antiperovskite La$_3$InO was studied in SevenNet-l3i5 (machine-learned potential), where its volume equals 26.8 Å³ per atom.

ordered GeS$_{0.2}$Se$_{0.2}$Te$_{0.6}$ (Cm) (+2% biaxial strain parallel to (001)) was studied in GGA-PBEsol, where its strain energy per atom equals 4.267 meV/atom and its half-trace of the in-plane stress tensor (compression negative) equals 1.400 GPa.

Within PBEsol on HSE06 bands with spin–orbit coupling, MgGeTe$_2$ (R$\bar{3}$m) is found to have a mean mobility of electrons over crystal directions at 300 K of 245.3 cm²/(V s), a basal-plane electron mobility at 300 K of 239.0 cm²/(V s), an electron mobility along the c axis at 300 K of 257.8 cm²/(V s), a directionally averaged hole mobility at 300 K of 35.92 cm²/(V s), a μ$_h$,ab (300 K) of 35.12 cm²/(V s) and a hole drift mobility μ$_p$ (∥ c, T = 300 K) of 37.51 cm²/(V s).

fergusonite LuNbO$_4$ (C2/c) was studied in r²SCAN, where its mean Lu-site bond distance (CN = 8) equals 2.316 Å.

Na3TeO3F3 (R3) (at 12 GPa) was studied in mBJ, where its calculated bandgap energy equals 5.69 eV.

Within PET-OMat-S (machine-learned potential), Ca6Cu2AuBi3 (Immm) is found to have a bulk modulus K of 36 GPa.

Within rVV10, C (R$\bar{3}$m) (+3.6% [0001] uniaxial strain, lateral dimensions fixed) (remark: doubtful: the k-mesh, or the interpolation on it, may be too coarse; without LO-TO splitting) is found to have a highest-frequency Γ mode without LO–TO splitting of 1551 cm^-1. In the lab, unstrained C (diamond, Fd-3m) shows a highest zone-centre phonon of 1332 cm⁻¹ (single crystal, Raman).

Within WC, ScAuC2 (Amm2) (on the lattice of ScNiC2) is found to have a DOS near E$_F$ (about ±0.2 eV) of 0.233 states/eV per atom and an average electron speed at the Fermi level of 4.393 10⁵ m/s.

Within r²SCAN, KBiSeTe (R3m) is found to have a frequency of the lowest Γ-point optical mode (negative values denote imaginary frequencies) of 59.42 cm^-1, a Tr(κ$_L$)/3 at 300 K of 1.275 W/m-K, a 300 K lattice thermal conductivity (LTC) transverse to the c axis of 1.443 W/m-K, a κ$_L$,c(300 K) of 0.939 W/m-K and a Tr(κ$_L$)/3 at 300 K with zero isotopic mass variance of 1.279 W/m-K.

Within LDA, ordered Sc$_2$Al$_{0.5}$Ga$_{0.5}$N (P$\bar{6}$m2) (in the Sc$_4$InGaN$_2$ lattice) is found to have a DOS near E$_F$ (about ±0.2 eV) of 0.572 states/eV per atom.

Au$_3$GeS$_4$ (I$\bar{4}$2m) was studied in rev-vdW-DF2, where its E$_f$ equals -0.07 eV per atom.

NiAgCu$_3$ intermetallic (Imm2) (-1.5% biaxial strain parallel to (001)) was studied in r²SCAN, where its maximum first-shell Ag–neighbour separation r$_{max}$ equals 2.947 Å.

D019 Ni$_3$Sn (-0.8% biaxial strain parallel to (0001)) was studied in HSE, where its frequency of the lowest Γ-point optical mode (negative values denote imaginary frequencies) equals 104.7 cm^-1.

Within PET-OMat-S+D3(BJ) (machine-learned potential), NaBO$_2$ (Cmc2$_1$) (remark: doubtful: it relaxed to a cell whose proportions differ from the given one's by over 8%) is found to have a frequency of the lowest Γ-point optical mode (negative values denote imaginary frequencies) of 18.52 cm^-1.

Nb$_4$AlC$_2$As (P$\bar{6}$m2) was studied in r²SCAN, where its lattice constant a equals 3.230 Å, its unit cell dimension c equals 12.86 Å, its D$_{calc}$ equals 7.113 g/cm^3 and its mean nearest-neighbor separation equals 2.342 Å.

α-O (C2/m) was studied in Hartree-Fock, where its magnetic moment per atom equals 1.00 Bohr magnetons per atom.

RuPdNi$_2$ intermetallic (P4/mmm) (in the MnPdNi$_2$ lattice) was studied in PBEsol+DMFT, where its maximum long-time d-shell magnetic moment in the paramagnetic phase equals 0.627 μ_B, its instantaneous d-shell moment (maximum over sites) equals 1.662 μ_B and its mass enhancement m*/m equals 1.697.

Within r²SCAN, BeZnSTe (R3m) (+1.6% [0001] uniaxial strain, lateral dimensions fixed) is found to have a strain energy per atom of 2.291 meV/atom and an axial stress under uniaxial loading (tensile positive) of 2.225 GPa.

Nb$_4$TiMo intermetallic (P$\bar{3}$m1) was studied in r2SCAN+SOC, where its volume equals 17.3 Å³ per atom.

Within LDA, ordered CuAlS$_{0.5}$Se$_{1.5}$ (C2) is found to have an E$_f$ of -0.68 eV per atom.

ScSeCl (Pmmn) was studied in rVV10, where its arithmetic mean of the Voigt and Reuss shear moduli equals 17.07 GPa, its isotropic Young's modulus in the Voigt–Reuss–Hill (VRH) scheme equals 43.56 GPa and its ν$_H$ equals 0.276.

Ta$_3$TiRh$_2$ intermetallic (P4mm) was studied in r²SCAN (remark: without LO-TO splitting), where its highest-frequency Γ mode without LO–TO splitting equals 266 cm^-1.

TiSi$_4$C$_5$ (I$\bar{4}$) was studied in GFN1-xTB (tight binding), where its calculated bandgap energy equals 1.19 eV.

Within AM05, B$_4$N$_3$P (Cm) is found to have a calculated lowest direct bandgap of 0.900 eV.